First-principles data

crystal & symmetry & method & ρ$_{calc}$ [g/cm3] & ⟨d$_{NN}$⟩ [Å] & unit-cell parameter a [Å] & b lattice parameter [Å] & unit-cell edge length c [Å] & average distance from the Cu site to its 5 nearest neighbors [Å] \\
\hline
CuGeO$_{2}$ & Cmc2$_{1}$, orthorhombic & PBE & 5.673 & 1.938 & 3.957 & 5.385 & 9.242 & 2.218 \\